First-principles data

DD-RSH-CAM gives interstitial Ti in HfZrO4 [Cmmm] (remark: a lower state may be missing; less sure for a partly filled d or f shell; this method missed its lab check) a (+/-) defect level below the bottom of the conduction band of 0.58 eV.

r2SCAN meta-GGA predicts that an O atom (bonded to 3 In and 1 Ga; 2.56 Å from the defect) at an O vacancy holding one H (charge -1; as H on metal; the missing O was bonded to 1 In and 2 Ga; nearest metals Ga at 1.7 Å, Ga at 1.9 Å, In at 1.9 Å, In at 3.2 Å and In at 3.3 Å) in amorphous In-Ga-O with In:Ga = 2:1 (remark: not checked against measurements; a learned potential made the glass; it may ionize in a larger cell; metals trap two of the electrons, and in HSE06 such forms are almost never as stable as charge +1; without the cell's charged background, about 0.2 eV higher per unit of positive charge; with the core hole its sign may differ) has an O 1s binding energy shift without final-state effects, relative to the O average in the defect-free film of 0.40 eV and an initial-state O 1s core-level shift (CLS) from the same atom's binding energy in the pristine structure of -0.12 eV.

ωB97M-V/SMD//B3LYP-D4 predicts that the third transition state (TS3) in the mechanism by which HF breaks the Si–O bond of Si(OH)3-OSi(OH)3 (a cluster representing SiO2) in water (4 further explicit waters, etchant at 1 mol/L, associative path; at this point: Si-O breaks) has a bond order (Wiberg) of the Si–O linkage to the departing fragment of 0.21, an intrinsic atomic orbital (IAO) charge on the Si center of 1.95 e and a partial charge on the leaving oxygen from intrinsic atomic orbital analysis of -0.88 e.

r2SCAN+rVV10 on rescaled rev-vdW-DF2 geometries gives subsurface interstitial O under the N-terminated ε-TaN(10-11) surface (the most weakly bound atom of an adsorbed layer of 4.8 O atoms/nm² (4 per cell), with the others left on the surface, most stable site up to 2.15 Å deep) (remark: the same calculation in rev-vdW-DF2 missed its lab check on pure metals; metastable, as a structure with another adatom moved lies lower) an energy relative to the adsorbed state O* of 1.61 eV.

r2SCAN meta-GGA predicts that tungsten [Pm-3n] (A15 crystal, stretched in the [110] direction, cell otherwise free to relax) (remark: not checked against measurements; approximate; only a few wavevectors were tested) has a critical true stress σc (phonon instability occurs first) of 34.5 GPa and a tensile engineering strain at first instability of 16.0 %.

r2SCAN meta-GGA gives a defect pair of H at an interstitial site and a substitutional Cl impurity at the S site (H_i–Cl_S) in 2H-tungsten disulfide [P63/mmc] (2H polytype, at the measured lattice, charge -1, Cs symmetry, local vibrational mode: the 5th highest of 5, mostly of atoms other than the defect's H, in a phonon gap) (remark: its lab check passed, but had no case like this) a harmonic ν̃(³⁷Cl) − ν̃(³⁵Cl) with one Cl 2.06 Å from the defect's H substituted of -5.1 cm⁻¹.

r2SCAN meta-GGA predicts that the 11 O atoms (those within 4 Å of the defect) at an O vacancy (charge +2; the missing O was bonded to 4 In; nearest metals In at 2.2 Å, In at 2.4 Å, In at 2.6 Å, Ga at 2.7 Å and In at 2.8 Å) in amorphous In-Ga-Zn oxide (In:Ga:Zn = 2:3:1) (remark: not checked against measurements; a learned potential made the glass; without the cell's charged background, about 0.2 eV higher per unit of positive charge) has a mean O 1s binding energy shift in the initial-state approximation, relative to the same atoms without the defect of 0.30 eV.

r2SCAN ΔSCF on r2SCAN+rVV10 geometries gives an S atom (bonded to 2 O, and to O of the surface) of intact adsorbed SO2 on hydroxyl-covered monoclinic HfO2(-111) with OH densities of 2.3 nm⁻² (terminal) and 2.3 nm⁻² (bridging) (adsorbate coverage of 0.76 per nm²) (remark: not checked against measurements) a S 2p3/2 initial-state shift vs. S bound to 2 O in SO2(g) of -0.05 eV.

PBEsol at r2SCAN's lattice gives F on O's site next to Si on Y's site in cubic Y2O3 [Ia-3] (charge -2, C1 symmetry, local vibrational mode: the 2nd highest of 2 found about its light atoms, mainly a stretch of O-Si) (remark: its lab check passed, but had no case like this; the structure may be metastable in r2SCAN; may lie within the host's longitudinal optical band) a vibrational frequency in the harmonic approximation of 608 cm⁻¹.

HSE06-D3(BJ)//r2SCAN+rVV10 gives the reaction H2O(g) + C2H5* → OH* + C2H6(g) (exchange with a surface group; the molecule's H atom bonds to the surface group's C atom, and the rest of the molecule stays on the surface) at a surface Ga atom on otherwise uncovered (11-20) surface of GaN (with an H-terminated N neighbour, 1.14 nm² supercell) (remark: not checked against measurements) an activation energy with respect to the adsorbed reactant of 1.39 eV, an apparent barrier referenced to separated reactants of -0.10 eV and a barrier for the back reaction of the adsorbed products of 0.51 eV.

optB88-vdW//rev-vdW-DF2 predicts that H* on Ni-terminated delta-Ni2Si(100), axes b < a < c, pre-covered by 6.7 I*/nm² (slab cell with a surface area of 1.05 nm²) (remark: the same calculation in rev-vdW-DF2 missed its lab check on clean surfaces) has a formation energy referenced to gas-phase H2 of -0.13 eV and an E_ads − E_ads(clean surface), positive if weaker of 0.08 eV.

HSE06 on r2SCAN geometries predicts that an In atom (bonded to 6 O; 3.59 Å from the defect) at interstitial H (charge -1; as a hydroxyl; nearest metals Ga at 2.4 Å, In at 2.6 Å, Ga at 2.7 Å, Ga at 2.8 Å and Ga at 3.1 Å) in amorphous In-Ga-O with In:Ga = 1:2 (remark: such values missed their lab check, which had only other elements; a learned potential made the glass; metals trap two of the electrons, and in HSE06 such forms are almost never as stable as charge +1; includes a lasting rearrangement of the glass) has an indium-115 quadrupolar coupling C_Q of -188 MHz.

DFT (PBEsol) gives the (5 -1 1) facet of cobalt [Fm-3m] (miscut from (100), without reconstruction) (remark: not checked against measurements) a WF of 4.6 eV.

HSE06 hybrid DFT predicts that Zn on Ti's site in rhombohedral BaTiO3 [R3m] (remark: a charge may not be stable) has a max. stable charge state q of 2 e.

RPBE ΔSCF on r2SCAN+rVV10 geometries predicts that an N atom (bonded to H and 2 C, and to Ir of the surface; donating an H bond to O) of intact adsorbed HNEt2 on Ir(111), with a quarter layer of O in fcc hollows (2×2) (coverage 0.98 per nm²) (remark: not checked against measurements) has a core-level N 1s binding-energy shift (relative to N bonded to H and 2 C in gaseous HNEt2, after adding the adsorbate-free surface's work function) of 0.46 eV.

r2SCAN+rVV10 predicts that an O atom (in ClHOSb; bonded to H and Sb; accepting an H bond from O, donating an H bond to O) of the adsorbed product of the step O-SbCl2* + H2O → O-SbCl(OH)* + HCl (earlier: SbCl3 binds at O-H and loses Cl as HCl) on OH-terminated α-cristobalite SiO2(101) bearing 4.9 single Si–OH groups per square nanometer (adsorbate coverage of 0.61 per nm²) (remark: the product may have lower forms) has an O–H bond length of 0.97 Å, an O–Sb bond length of 1.97 Å, a H···A hydrogen-bond length (accepted from O) of 1.74 Å, a H-to-acceptor separation in the H bond donated to oxygen of 2.25 Å and a height relative to the topmost heavy atom of the surface before adsorption of 1.4 Å.